{"formula": "InGaO₃", "sg": "No. 161", "case": "+0.8% biaxial strain in the (0001) plane", "xc": "DFT-PBEsol", "lowest zone-centre optic mode frequency (negative when imaginary) [cm^-1]": 131.6}
{"formula": "WMoSe₄", "sg": "No. 187", "case": "+2.4% biaxial strain in the (0001) plane, other dimensions held", "xc": "GFN1-xTB (tight binding)", "lowest zone-centre optic mode frequency (negative when imaginary) [cm^-1]": 16.52}
{"formula": "Cu3Au-type ScIr₃", "xc": "DFT-PBEsol", "lowest zone-centre optic mode frequency (negative when imaginary) [cm^-1]": 130.6}
{"formula": "Hg₂SeTe", "sg": "No. 160", "xc": "PET-OMAD-S (machine-learned potential)", "lowest zone-centre optic mode frequency (negative when imaginary) [cm^-1]": 14.97}